First-principles data

Q: What does DFT (r2SCAN) give for the (110) surface of YAu2 (I4/mmm)?
A: The surface energy is 1.0 J/m².

Task: estimate the DFT (r2SCAN) result for B2 La3 N4 (Immm).
Answer: density 6.40 g/cm³, energy above competing phases -17 meV/atom, cohesive energy 6.33 eV/atom and states at Fermi level 0.12 per eV per atom
In the lab, it shows a density of 6.43 g/cm³ (orthorhombic, single crystal, calculated from X-ray cell, X-ray diffraction).